Calculated properties

Calculations on Pd<sub>In</sub> in wurtzite indium antimonide (doped with 12.5% palladium) with DFT (r2SCAN) yield a lattice constant a of 4.573 Å, a lattice constant c of 7.529 Å, a mean distance from the doped site to its 4 nearest neighbours of 2.606 Å and a change in volume per atom of -3.371 %.